First-principles data

1. ZrHfPb2O6 (P4/mmm, no. 123): revPBE computed energy band gap 2.39 eV